First-principles data

compound, symmetry, case, theory, DOS near E_F (about ±0.2 eV) [states/eV per atom], average electron speed at the Fermi level [10⁵ m/s], "Drude ħω_p (rms average over x, y and z) [eV]", ρ × λ (directional average) [10⁻¹⁶ Ω m²]
BeTa, "Cmcm, orthorhombic", on the lattice of BeZr, r²SCAN, 0.664, 4.686, 5.074, 9.670